1. Mg2Sn7Te10 (0001) surface [R-3m]: DFT (r2SCAN) workfunction 6.30 eV
2. FeB-type YPt (100) surface: DFT-PBEsol workfunction 2.57 eV
3. HfMo2O6 (010) surface [P21/c]: DFT (r2SCAN) workfunction 4.68 eV
4. ScTiSi (001) surface [P4/nmm]: DFT (r2SCAN) workfunction 2.95 eV
5. WIr (001) surface [P2/m]: DFT-PBEsol workfunction 4.79 eV
6. TiNb3S6 (0001) surface [P6322]: r2SCAN+rVV10 workfunction 3.22 eV
7. HfTi2Mo3C6 (11-22) surface [P63/mcm]: DFT (r2SCAN) workfunction 4.58 eV
8. Co7Ge2 [Cmcm], (001) surface: DFT (r2SCAN) workfunction 4.66 eV
9. HfTiTaC2N (10-10) surface [P63mc]: DFT (r2SCAN) workfunction 3.48 eV
10. Pd3Pb (111) surface [Pm-3m]: DFT (r2SCAN) workfunction 4.53 eV
11. Mn3Ga4 (11-3) surface [C2/m]: DFT (r2SCAN) workfunction 4.47 eV
12. RhSn4 [I41/acd], (110) surface: DFT (r2SCAN) workfunction 4.36 eV
13. Pt8Zn (2-1-13) surface [R-3]: DFT (r2SCAN) workfunction 5.61 eV
14. CrB2 (11-23) surface [R-3m]: DFT (r2SCAN) workfunction 3.80 eV [measured: CrB2 (P6/mmm): work function = 3.36 eV]
15. Zr2W3Si (10-10) surface [P63/mmc]: DFT (r2SCAN) workfunction 4.40 eV
16. CaYPt (101) surface [Pnma]: DFT (r2SCAN) workfunction 2.96 eV